First-principles data

We ran DFT (r2SCAN) on Mg2AgAlPo4 (I-42m) and found that its atomic volume is 35.4 Å³/atom.
We ran DFT (r2SCAN) on Ga8Te (I4/mmm) and found that its atomic volume is 19.9 Å³/atom.